First-principles data

DFT-r2SCAN predicts that BaPtCuAl5 [Imm2] has an elastic constant (C44) of 51.2 GPa, an elastic constant (C55) of 54.8 GPa and an elastic constant (C66) of 73.4 GPa.
r2SCAN+U+rVV10 predicts that monoclinic Br4 Ge1 Mn1 [No. 12] has an elastic constant (C11) of 24.6 GPa, an elastic constant (C12) of 9.4 GPa, an elastic constant (C13) of 11.6 GPa, an elastic constant (C22) of 52.5 GPa, an elastic constant (C23) of 16.4 GPa and an elastic constant (C33) of 49.6 GPa.
DFT-r2SCAN gives Ta3WB4 [Amm2] an elastic constant (C44) of 254 GPa, an elastic constant (C55) of 212 GPa and an elastic constant (C66) of 277 GPa.
DFT-r2SCAN gives tetragonal Ag1 F1 Pb1 Se1 [No. 129] an elastic constant (C11) of 102 GPa, an elastic constant (C12) of 48.6 GPa, an elastic constant (C13) of 49.6 GPa, an elastic constant (C33) of 74.0 GPa, an elastic constant (C44) of 23.2 GPa and an elastic constant (C66) of 25.5 GPa.